Simulation summary

ωB97M-V//ωB97X-D3(BJ) run on gas-phase elimination of an atomic hydrogen anion from RuH2(CO)3⁻ to leave RuH(CO)3 (remark: not checked against measurements) finished: energy change on dissociation at 0 K = 3.65 eV
CCSD(T)//ωB97X-D3(BJ) run on gas-phase dissociation SnMe(OMe) → Sn(OMe) + CH3 (remark: not checked against measurements) finished: BDE at 0 K = 2.49 eV
a collision-limit estimate on r²SCAN-D4//PBE0-D3(BJ) run on the gas-phase reaction Mg(OAc)2 → Mg(OAc) + OAc (remark: not checked against measurements) finished: upper-limit estimate of log10(k∞ / s⁻¹) at T = 200 °C = -34.8, upper-limit estimate of log10(k∞ / s⁻¹) at T = 300 °C = -25.1, upper-limit estimate of log10(k∞ / s⁻¹) at T = 400 °C = -18.3
HSE06 ΔSCF on r²SCAN geometries run on amorphous phase of In-Ga-Zn-O with 1:3:2 cation stoichiometry, Ga atom (with a share of the trapped electrons; neighbours O at 1.92, 1.93 and 2.01 Å; nearest metal Zn at 2.44 Å; 1.61 Å from the defect) at an O vacancy (charge 0; the missing O was bonded to 1 Ga and 3 Zn; nearest metals Zn at 1.4 Å, Ga at 1.6 Å, Zn at 2.0 Å, Zn at 2.0 Å and Ga at 3.1 Å) (remark: not checked against measurements; a learned potential made the glass) finished: Ga 2p chemical shift in binding energy, referenced to the average of all Ga sites in the defect-free film = -0.24 eV